Computed values

## KAlF4 (potassium tetrafluoroaluminate) (space group P4/mbm, tetragonal)
r2SCAN+rVV10 results
theoretical minimum vertical gap between the valence and conduction bands: 8.23 eV

## MgInAlTe4 (space group I-4)
HSE results
theoretical minimum vertical gap between the valence and conduction bands: 1.81 eV

## La2Mn2O2S3 (space group I-4m2, tetragonal)
r²SCAN results
theoretical minimum vertical gap between the valence and conduction bands: 2.53 eV

## Li7MgN3 (space group R-3m, rhombohedral)
HSE results
theoretical minimum vertical gap between the valence and conduction bands: 3.65 eV

## H2Si2CO3 (space group P21, monoclinic)
HSE results
theoretical minimum vertical gap between the valence and conduction bands: 7.55 eV
density: 2.10 g cm⁻³
energy relative to competing phases: 36 meV per atom

## CsKAgSb (space group Pnma)
HSE results
theoretical minimum vertical gap between the valence and conduction bands: 1.52 eV

## Li2BaS2 (space group P-3m1)
HSE results
theoretical minimum vertical gap between the valence and conduction bands: 4.04 eV

## NaB2F7 (space group C2)
r²SCAN results
theoretical minimum vertical gap between the valence and conduction bands: 9.22 eV